Relaxed structures from a DFT study of interstitial O near the interface of amorphous Al2O3 on β-Ga2O3(-201)

They can include metastable forms and reference structures, such as a clean host or a free molecule. Learned potentials proposed many of the starting structures, and made any amorphous part.

A periodic cell (Al96Ga120O325, charge -2), relaxed in HSE06:
541
Lattice="10.9108 10.5813 0 -10.2616 10.5813 0 0 0 25.3893" pbc="T T T"
Al 0.463 9.922 0.018
Al 0.779 20.515 0.014
Ga -4.613 8.68 0.11
Ga 5.963 8.677 0.114
Ga 3.685 6.627 0.245
Ga 3.998 17.232 0.208
Ga -0.716 2.253 0.339
Ga -2.443 10.724 0.416
Ga 8.148 10.728 0.411
Ga -0.394 12.811 0.364
Ga 2.005 14.808 0.434
Ga 1.708 4.22 0.462
O 3.388 4.835 0.845
O -5.14 6.931 0.755
O 5.455 6.932 0.769
O 3.697 15.428 0.803
O -2.952 9.046 0.979
O 7.603 9.077 1.014
O 0.729 16.098 1.046
O 0.982 2.655 1.067
O 0.412 5.496 1.066
O -5.823 9.95 1.069
O 4.769 9.949 1.102
O 1.311 13.235 1.06
O -1.864 16.721 1.143
O -2.18 6.115 1.161
O -0.665 11.023 1.159
O 9.906 11.051 1.162
O -3.609 12.025 1.241
O 4.213 12.484 1.239
O -4.07 14.599 1.183
O 6.535 14.595 1.158
O 2.625 7.678 1.293
O -0.076 8.465 1.294
O -8.764 10.42 1.282
O 1.857 10.413 1.309
O 6.976 12.016 1.258
O -6.368 12.487 1.256
O 2.926 18.273 1.26
O 0.217 19.079 1.286
O -1.768 3.377 1.415
O -1.482 13.965 1.372
Ga -4.134 5.878 2.002
Ga -3.811 16.453 2.027
Ga -7.37 9.28 2.116
Ga 4.66 14.341 2.08
Ga -1.88 8.009 2.16
Ga 3.221 9.264 2.172
Ga -8.192 12.175 2.208
Ga 2.4 12.174 2.228
Ga -5.902 14.324 2.154
Ga 1.357 17.777 2.233
Ga -1.575 18.602 2.163
Ga 1.053 7.175 2.257
Ga 5.394 11.367 2.422
Ga -1.199 4.934 2.487
Ga -5.204 11.411 2.484
Ga -3.013 13.475 2.52
Ga 7.599 13.473 2.485
Ga -0.894 15.525 2.455
Ga 0.276 10.097 2.619
Ga 0.574 20.689 2.607
O 4.935 5.324 3.13
O -3.464 7.343 3.112
O 7.119 7.367 3.137
O 3.082 13.797 3.134
O 5.256 15.894 3.103
O 2.746 3.197 3.156
O -7.008 10.933 3.225
O -0.365 17.311 3.226
O -0.677 6.695 3.26
O 3.649 10.959 3.299
O 5.833 13.101 3.336
O -2.593 15.241 3.335
O -2.911 4.621 3.366
O 2.086 6.012 3.438
O -6.301 8.178 3.375
O 4.299 8.174 3.424
O 1.506 8.818 3.402
O -1.306 9.415 3.41
O 9.252 9.448 3.437
O -4.073 10.193 3.367
O -4.73 13.093 3.399
O 2.4 16.612 3.4
O 1.787 19.408 3.388
O 0.622 1.066 3.479
O 6.462 10.245 3.508
O 0.956 11.656 3.453
O -1.894 12.307 3.53
O 0.267 14.498 3.508
O -0.051 3.912 3.572
O 8.657 12.336 3.601
Ga 4.103 17.081 3.944
Ga 3.79 6.489 3.989
Ga -4.599 8.527 3.956
Ga 5.994 8.526 4.029
Ga 1.973 14.944 4.041
Ga 1.671 4.343 4.097
Ga -2.448 10.656 4.1
Ga -0.247 12.841 4.146
Ga -0.573 2.254 4.161
Ga 8.121 10.675 4.165
Ga -0.805 6.86 5.141
Ga -7.157 11.082 5.084
Ga -0.505 17.496 5.1
Ga -3.004 4.751 5.219
Ga 3.539 11.08 5.166
Ga 5.717 13.216 5.201
Ga -2.664 15.359 5.201
Ga 1.68 19.531 5.231
Ga 1.406 8.933 5.251
O -5.404 11.329 5.374
Ga -4.752 13.055 5.464
O -0.95 15.822 5.645
O -1.293 5.178 5.72
O 0.884 7.249 5.726
O -7.549 9.406 5.711
O 3.101 9.399 5.734
O 5.246 11.522 5.707
O 7.417 13.645 5.747
O -3.01 13.653 5.672
O 1.179 17.858 5.715
O -4.733 8.637 5.84
O 3.998 17.18 5.848
O 3.696 6.566 5.889
O 5.883 8.689 5.91
O 0.236 10.149 5.943
O -2.594 10.707 5.906
O 1.861 15.084 5.902
O -0.693 2.377 6.007
O 1.538 4.458 5.958
O -4.156 5.933 5.962
O -1.956 8.009 5.962
O 8.025 10.83 6.003
O -8.174 12.28 6.014
O 2.431 12.28 5.97
O -0.271 13.013 5.957
O -5.961 14.339 6.009
O 4.572 14.41 5.952
O -3.823 16.524 5.976
O -1.645 18.637 5.968
O 0.535 20.746 5.999
Ga -4.387 10.394 6.77
Ga -6.509 8.344 6.92
Ga -1.358 9.62 6.94
Ga 0.092 14.749 6.899
Ga 5.187 15.958 6.947
Ga 2.237 16.823 6.944
Ga 0.522 1.129 7.014
Ga 2.757 3.221 7.044
Ga -0.262 4.132 6.996
Ga 4.905 5.321 6.99
Ga 1.929 6.217 6.971
Ga -3.522 7.483 6.954
Ga 7.07 7.462 6.993
Ga 4.111 8.329 6.96
Ga 9.239 9.583 7.005
Ga 6.265 10.469 6.981
Ga 0.809 11.732 6.957
Ga 8.446 12.602 7.021
Ga 3.015 13.824 6.977
Ga -2.246 12.692 7.237
O -4.171 12.195 7.267
O 2.514 7.795 7.949
O -5.896 9.89 7.907
O -0.932 11.363 7.91
O -1.413 14.314 7.912
O 2.85 18.366 7.944
O 0.934 2.899 8.018
O -1.843 3.573 8.006
O 3.122 5.024 8.016
O 0.352 5.668 7.995
O -5.313 7.124 7.963
O 5.283 7.12 7.999
O 7.463 9.23 8.005
O -3.175 9.257 7.959
O 4.715 9.895 7.972
O 9.648 11.359 8.017
O 6.882 12.023 8.002
O 1.294 13.515 7.983
O 3.45 15.615 7.978
O 0.707 16.269 7.979
O -2.499 6.423 8.219
O -0.327 8.535 8.19
O -8.704 10.646 8.242
O 1.872 10.655 8.187
O 4.073 12.769 8.207
O 6.234 14.895 8.216
O 0.016 19.104 8.236
O -4.326 14.882 8.267
O -2.179 17.003 8.273
O -6.496 12.801 8.351
Ga 3.557 11.094 8.747
Ga -2.996 4.76 8.8
Ga -0.805 6.867 8.773
Ga 1.357 8.991 8.751
Ga -6.99 11.098 8.767
Ga 5.744 13.223 8.791
Ga -0.472 17.416 8.793
Ga 1.716 19.544 8.779
Ga -4.65 13.119 8.855
Ga -2.634 15.288 8.863
O -2.788 12.649 9.141
Ga -5.416 7.255 9.831
Ga -3.263 9.388 9.823
Ga -1.291 11.653 9.823
Ga 1.089 13.637 9.838
Ga 3.305 15.733 9.847
Ga 0.797 3.046 9.874
Ga 3.001 5.144 9.886
Ga 5.173 7.243 9.867
Ga 7.344 9.362 9.867
Ga 9.523 11.492 9.873
O 0.532 11.969 10.334
O 0.304 1.361 10.419
O -3.732 7.7 10.404
O 6.858 7.69 10.442
O 9.034 9.812 10.423
O -1.591 9.871 10.366
O 2.803 14.059 10.394
O 4.997 16.17 10.424
O 2.475 3.486 10.457
O 4.682 5.584 10.47
O -0.371 4.244 10.638
O -0.922 7.009 10.641
O -6.574 8.438 10.622
O 4.001 8.438 10.629
O 1.232 9.117 10.616
O -4.409 10.587 10.64
O 6.178 10.571 10.619
O -7.141 11.198 10.644
O 3.424 11.234 10.608
O 8.363 12.694 10.639
O 1.585 19.667 10.64
O -3.11 4.896 10.666
O 1.836 6.344 10.676
O 5.623 13.356 10.652
O -0.041 14.817 10.697
O -2.751 15.434 10.738
O 2.166 16.925 10.668
O -0.58 17.567 10.672
O -4.945 13.335 10.754
O -1.95 12.476 11.404
Ga -0.542 8.814 11.623
Ga -5.945 9.98 11.644
Ga 4.608 9.997 11.618
Ga -8.899 10.863 11.63
Ga 1.591 10.917 11.575
Ga 6.799 12.111 11.644
Ga 3.843 13.003 11.643
Ga -1.919 3.665 11.657
Ga 0.251 5.792 11.674
Ga -2.697 6.647 11.684
Ga 2.428 7.902 11.661
Ga -6.718 12.999 11.681
Ga 6.025 15.116 11.7
Ga 0.605 16.352 11.699
Ga -2.376 17.214 11.723
Ga 2.788 18.458 11.662
Ga -0.176 19.313 11.667
Ga -3.801 12.09 11.769
Ga -1.553 14.294 11.848
Ga -4.559 15.1 11.762
O -2.069 8.186 12.636
O 2.838 9.647 12.647
O 0.043 10.373 12.595
O -8.288 12.399 12.639
O 2.291 12.414 12.608
O 0.439 20.874 12.621
O 4.096 3.981 12.696
O -4.262 6.075 12.69
O -7.715 9.604 12.683
O 5.046 11.77 12.709
O 7.255 13.889 12.735
O 4.457 14.545 12.656
O -3.955 16.688 12.708
O -1.746 18.775 12.66
O -0.883 2.587 12.838
O -1.474 5.433 12.765
O 0.662 7.582 12.766
O 5.656 8.94 12.843
O 7.836 11.04 12.842
O -5.568 11.753 12.77
O -1.149 16.044 12.829
O 1.008 18.122 12.796
O 1.265 4.705 12.873
O -4.92 8.899 12.857
O -3.377 13.971 12.872
O 1.661 15.298 12.88
O 3.433 6.875 12.97
O 3.793 17.441 12.957
O -2.908 11.006 13.077
O -0.496 13.353 13.134
Ga -1.168 11.635 13.185
Ga 9.539 11.486 13.342
Ga 0.815 3.013 13.384
Ga 7.348 9.363 13.407
Ga 2.938 5.176 13.464
Ga -5.423 7.263 13.475
Ga 5.138 7.294 13.465
Ga -3.233 9.29 13.472
Ga 1.236 13.623 13.478
Ga 3.324 15.75 13.468
Al -7.791 9.722 14.449
Al 2.773 9.775 14.41
Al 4.997 11.804 14.51
Al 7.22 13.971 14.53
Al -1.444 5.509 14.585
Al 0.543 7.674 14.574
Al -5.604 11.8 14.567
Al -3.425 14.014 14.637
Al -1.144 16.087 14.649
Al 0.883 18.214 14.607
O 4.431 10.175 14.935
O -6.146 10.155 14.977
O 6.626 12.349 14.995
O -2.034 3.885 15.071
O 0.182 6.008 15.115
O 2.141 8.28 15.139
O 1.625 10.881 15.14
O -4.012 12.394 15.105
O 0.503 16.553 15.136
O 0.72 2.89 15.211
O -8.973 10.811 15.153
O -1.193 11.613 15.155
O 9.407 11.556 15.182
O -1.774 14.506 15.195
O 6.007 15.116 15.217
O 2.482 18.81 15.17
O 2.841 5.051 15.274
O -2.568 6.682 15.316
O -5.248 7.366 15.323
O 5.32 7.408 15.313
O -3.332 9.45 15.309
O 7.255 9.506 15.252
O 1.167 13.598 15.317
O -4.647 15.171 15.277
O 3.236 15.644 15.278
O -2.265 17.286 15.349
O -0.609 8.78 15.385
O -6.758 12.902 15.391
O 3.876 12.897 15.373
O -0.279 19.333 15.404
Al -4.139 6.08 15.93
Al -8.419 12.284 16.01
Al 2.206 12.32 16.044
Al -3.851 16.706 15.972
Al 4.034 3.92 16.128
Al -0.091 10.401 16.11
Al -2.925 11.26 16.089
Al 7.636 11.259 16.103
Al 4.402 14.488 16.107
Al -0.939 2.735 16.201
Al -5.021 9.044 16.194
Al 5.549 9.078 16.154
Al 10.505 10.352 16.162
Al -0.636 13.312 16.223
Al -2.122 8.324 16.441
Al 8.451 8.3 16.427
Al 1.674 15.689 16.436
Al 1.36 5.193 16.451
Al 2.324 8.344 16.935
Al 2.654 18.874 16.973
O 0.105 1.367 17.123
O -4.624 10.681 17.095
O 5.956 10.716 17.058
O 0.426 11.968 17.115
O -2.283 12.808 17.134
O 8.302 12.846 17.058
O -0.087 4.18 17.18
O -1.86 10.204 17.223
O 8.708 10.207 17.234
O 0.192 14.763 17.216
O 1.506 6.816 17.344
O 6.73 8.078 17.335
O -6.65 9.028 17.276
O 3.936 9.062 17.252
O -3.649 5.246 17.396
O -3.837 8.049 17.359
O 1.026 9.476 17.431
O 2.982 14.745 17.434
O -3.352 15.846 17.426
O 1.819 17.346 17.352
O 2.661 4.226 17.459
O -7.668 11.601 17.55
O 1.353 20.027 17.455
O 2.921 11.62 17.568
O -1.271 7.203 17.709
O -5.175 14.098 17.698
O 5.426 14.111 17.676
O -0.966 17.781 17.716
Al -6.18 10.706 17.926
Al 4.408 10.723 17.917
Al -3.302 13.985 18.116
Al 7.308 13.994 18.08
Al -9.193 10.994 18.282
Al 1.374 11.008 18.277
Al -2.38 5.96 18.36
Al -2.059 16.528 18.375
Al 0.332 7.433 18.691
Al 4.136 14.7 18.729
Al 0.643 17.993 18.685
Al 3.815 4.128 18.751
Al -2.47 11.15 18.789
Al 8.112 11.119 18.81
Al -0.362 4.116 18.91
Al -0.068 14.688 18.936
O -2.113 4.268 18.973
O -1.818 14.844 19.007
Al -3.953 8.281 19.12
Al 6.62 8.273 19.109
O -3.653 12.504 19.197
O 6.952 12.502 19.162
O 0.124 5.752 19.558
O 2.101 7.91 19.641
O 0.42 16.331 19.567
O 2.433 18.489 19.624
O 4.172 5.569 19.691
O -3.102 6.811 19.726
O -5.658 8.347 19.719
O 4.917 8.347 19.71
O -3.034 9.647 19.692
O 7.542 9.633 19.698
O -5.915 11.029 19.677
O 4.694 11.028 19.665
O 4.495 16.146 19.665
O -2.789 17.397 19.728
O 0.453 2.882 19.865
O -0.283 8.592 19.923
O 1.483 10.762 19.948
O -1.123 11.278 19.877
O 9.459 11.266 19.886
O 0.776 13.461 19.87
O 0.042 19.165 19.919
O -9.107 10.757 19.954
O -6.787 13.529 20.02
O 3.807 13.525 20.006
Al 3.605 7.184 20.131
Al 3.937 17.764 20.114
Al -5.06 12.65 20.297
Al 5.542 12.651 20.275
Al 1.924 3.069 20.83
Al 1.228 9.117 20.844
Al -6.175 9.715 20.801
Al 4.411 9.719 20.794
Al 2.255 13.648 20.821
Al 1.554 19.684 20.841
Al -0.07 1.273 20.899
Al -1.533 9.62 20.854
Al 9.056 9.604 20.859
Al 0.254 11.86 20.901
O -4.464 14.301 20.997
O 6.131 14.3 20.972
Al 0.321 5.819 21.308
Al 5.35 15.88 21.339
Al 0.638 16.399 21.311
Al 5.023 5.3 21.364
Al -2.6 6.498 21.397
Al -2.281 17.077 21.397
O 1.657 4.656 21.683
O 1.982 15.239 21.668
O -1.352 5.234 21.837
O -6.493 6.863 21.795
O 4.092 6.872 21.812
O -7.674 9.428 21.767
O 2.915 9.433 21.766
O -1.034 15.817 21.839
O -1.939 8.031 21.921
O 0.012 10.246 21.908
O -1.617 18.612 21.917
O 0.331 20.821 21.912
O 1.559 1.824 21.962
O 0.903 7.311 22.011
O -4.868 12.056 21.989
O 5.728 12.057 21.971
O 1.893 12.405 21.955
O 1.226 17.899 21.997
O -4.181 6.236 22.069
O 6.405 6.243 22.083
O -5.044 9.323 22.085
O 5.543 9.324 22.077
O -1.105 2.207 22.232
O -0.771 12.789 22.239
O -2.441 10.549 22.312
O 8.141 10.543 22.316
Al -4.097 10.652 22.749
Al 6.484 10.651 22.747
O 4.287 4.414 22.792
Al -5.103 7.646 22.818
Al 5.484 7.654 22.826
Al -4.655 13.713 22.79
Al 5.926 13.715 22.763
O 4.608 14.989 22.763
Al -1.705 3.73 22.899
Al -1.379 14.31 22.909
Al 2.643 4.753 23.182
Al -0.999 11.222 23.217
Al 9.583 11.225 23.208
Al 2.966 15.336 23.165
O -3.402 3.695 23.491
O -3.069 14.273 23.515
Al -7.478 9.413 23.557
Al 3.11 9.408 23.557
Al 1.739 1.713 23.685
Al 0.984 7.361 23.741
Al -1.958 8.283 23.672
Al 2.056 12.296 23.678
Al 1.306 17.952 23.727
Al -1.635 18.878 23.663
O -3.671 7.957 23.974
O 6.92 7.975 23.98
O -7.2 11.113 24.108
O 3.38 11.112 24.1
O 2.381 13.985 24.142
O 2.055 3.402 24.157
O 2.206 6.13 24.224
O -0.718 7.023 24.238
O -6.32 8.155 24.173
O 4.281 8.172 24.186
O 2.524 16.716 24.199
O -0.394 17.628 24.228
O 1.85 19.534 24.247
O 0.23 1.026 24.348
O 1.536 8.942 24.257
O -0.847 4.134 24.408
O -1.156 9.711 24.382
O 9.412 9.729 24.391
O 0.566 11.594 24.353
O -4.981 12.986 24.425
O 5.592 12.996 24.407
O -0.502 14.743 24.392
O -4.369 10.49 24.499
O 6.197 10.501 24.498
O -1.988 12.233 24.669
O 8.577 12.25 24.672
Al 4.815 11.546 25.149
Al 7.139 13.451 25.149
Al -5.751 11.534 25.176
Al -3.435 13.447 25.188
Al -0.988 5.642 25.301
Al -0.674 16.242 25.284
